| Formula | Space group | Case | Method | Remark | Result |
|---|---|---|---|---|---|
| Sr3InO | Pm-3m | - | TM | - | electronic density of states near the Fermi level (within about 0.2 eV) 0.922 states/eV per atom |
| LaPtSn2Si | I4mm | - | LDA+U | - | electronic density of states near the Fermi level (within about 0.2 eV) 0.298 states/eV per atom |
| AgTeF6 | Fm-3m | under biaxial strain of +2.4% in the (111) plane | DFT (PBEsol) | - | electronic density of states near the Fermi level (within about 0.2 eV) 0.165 states/eV per atom; E_strain 1.647 meV atom⁻¹; half-trace of the in-plane stress tensor (compression negative) 0.572 GPa |
| Mg2HfZn3 | P4/mmm | - | HSE06 hybrid DFT | - | electronic density of states near the Fermi level (within about 0.2 eV) 0.304 states/eV per atom |
| Zr2VAlN2 | Imm2 | same cell size and shape as Ti2VAlN2 | r²SCAN+SOC | doubtful: the average over energy may be far from the value at the Fermi level itself, and can even change the other way | electronic density of states near the Fermi level (within about 0.2 eV) 0.559 states/eV per atom |
| SrPdAuSi2 | I-4m2 | +2.4% uniaxial strain along [110], other dimensions held | HSE06 hybrid DFT | - | electronic density of states near the Fermi level (within about 0.2 eV) 0.344 states/eV per atom; E_strain 4.861 meV atom⁻¹; axial stress under uniaxial loading (tensile positive) 3.272 GPa |
| Y2LiSi2 | P4/mbm | - | LDA (VWN) | - | electronic density of states near the Fermi level (within about 0.2 eV) 0.579 states/eV per atom |
| TaRh2B4 | Immm | - | r²SCAN+D3(BJ)+SOC | - | electronic density of states near the Fermi level (within about 0.2 eV) 0.207 states/eV per atom |
| Y4Sc2C3 | C2/m | - | optPBE-vdW | - | electronic density of states near the Fermi level (within about 0.2 eV) 0.904 states/eV per atom |
| FeSi (iron monosilicide) | P6/mmm | - | TM | - | electronic density of states near the Fermi level (within about 0.2 eV) 0.600 states/eV per atom; highest spin moment of any atom 1.325 μ_B |
| Sc2SbBi | P63/mmc | external pressure of 2 GPa | r2SCAN meta-GGA | - | electronic density of states near the Fermi level (within about 0.2 eV) 0.186 states/eV per atom |
| Rh2ZnIn | P4/mmm | on the lattice of Rh2ZnAl | BEEF-vdW | - | electronic density of states near the Fermi level (within about 0.2 eV) 0.302 states/eV per atom; ⟨vF⟩ 6.367 10⁵ m/s |
| In4BiSb3 | I4mm | external pressure of 0.5 GPa | sX-LDA | - | electronic density of states near the Fermi level (within about 0.2 eV) 0.252 states/eV per atom |
| PtSnSb | Pmn21 | - | DFT (PBEsol) | - | electronic density of states near the Fermi level (within about 0.2 eV) 0.320 states/eV per atom; modulus of rigidity (Hill average) 34.45 GPa; E_VRH 93.09 GPa; direction-averaged ωp 4.773 eV; orientation-averaged ρλ product 18.30 10⁻¹⁶ Ω m²; polycrystalline Poisson's ratio ν (Hill average) 0.351 |
| Heusler ZrPd2Al | - | under biaxial strain of +3% in the (001) plane | r2SCAN meta-GGA | - | electronic density of states near the Fermi level (within about 0.2 eV) 0.653 states/eV per atom; ⟨vF⟩ 3.919 10⁵ m/s; E_strain 10.70 meV atom⁻¹; half-trace of the in-plane stress tensor (compression negative) 3.639 GPa |
| WTlOBr4 | C2/m | under biaxial strain of -0.8% in the (100) plane | v2-sregTM | - | electronic density of states near the Fermi level (within about 0.2 eV) 0.879 states/eV per atom |
| SrYCd4 | I-4m2 | - | DFT (PBEsol) | - | electronic density of states near the Fermi level (within about 0.2 eV) 0.786 states/eV per atom |
| CuAlTe2 (copper aluminum ditelluride) | R3m | - | r2SCAN meta-GGA | - | electronic density of states near the Fermi level (within about 0.2 eV) 0.052 states/eV per atom |
| WPt2 | Cmcm | - | WC | - | electronic density of states near the Fermi level (within about 0.2 eV) 0.431 states/eV per atom |
| YZr3 | P4/mmm | - | r²SCAN+SOC | - | electronic density of states near the Fermi level (within about 0.2 eV) 1.302 states/eV per atom; ⟨vF⟩ 2.802 10⁵ m/s |
| YTiPt | P4/nmm | - | AM05 | - | electronic density of states near the Fermi level (within about 0.2 eV) 1.043 states/eV per atom |
| MnPd2Pb | Fm-3m | on the lattice of MnPd2Sn | DFT (PBEsol) | - | electronic density of states near the Fermi level (within about 0.2 eV) 0.468 states/eV per atom; ⟨vF⟩ 6.265 10⁵ m/s; spin polarisation of the electronic states near the Fermi level -15.45 %; highest spin moment of any atom 3.940 μ_B |
| Ca2AuAg | Fm-3m | - | HSEsol | - | electronic density of states near the Fermi level (within about 0.2 eV) 0.672 states/eV per atom; ⟨vF⟩ 6.889 10⁵ m/s |
| CaAlLaAg | P4mm | - | HSE06 hybrid DFT | doubtful | electronic density of states near the Fermi level (within about 0.2 eV) 0.453 states/eV per atom; ⟨vF⟩ 3.381 10⁵ m/s |
| VRh2Ga | Fm-3m | - | DFT-LDA | - | electronic density of states near the Fermi level (within about 0.2 eV) 1.384 states/eV per atom; ⟨vF⟩ 1.798 10⁵ m/s; spin polarisation of the electronic states near the Fermi level 52.67 %; highest spin moment of any atom 0.943 μ_B |
| ZrTi3Si4 | Cm | -2% uniaxial strain along [100] | SG4 | - | electronic density of states near the Fermi level (within about 0.2 eV) 0.395 states/eV per atom; E_strain 3.409 meV atom⁻¹; axial stress under uniaxial loading (tensile positive) -3.295 GPa |
| YCd2 | P6/mmm | - | MS2 | - | electronic density of states near the Fermi level (within about 0.2 eV) 0.677 states/eV per atom; ⟨vF⟩ 5.457 10⁵ m/s |
| CaLuNi2As2 | P-3m1 | - | optB86b-vdW | - | electronic density of states near the Fermi level (within about 0.2 eV) 0.449 states/eV per atom |
| SrErIr4 | F-43m | - | r2SCAN meta-GGA | - | electronic density of states near the Fermi level (within about 0.2 eV) 1.020 states/eV per atom; spin polarisation of the electronic states near the Fermi level -13.29 %; modulus of rigidity (Hill average) 63.49 GPa; E_VRH 171.2 GPa; elastic stiffness constant C11 255.1 GPa; elastic stiffness constant C12 154.0 GPa |
| PdGaO2 | P63/mmc | - | DFT-LDA | - | electronic density of states near the Fermi level (within about 0.2 eV) 0.131 states/eV per atom |
| NbPd6Ga | P4/mmm | same cell size and shape as NbNi6Ga | DFT-LDA | - | electronic density of states near the Fermi level (within about 0.2 eV) 0.165 states/eV per atom |
| CaRh2Ge2 | I4/mmm | - | HSE06 hybrid DFT | - | electronic density of states near the Fermi level (within about 0.2 eV) 0.222 states/eV per atom |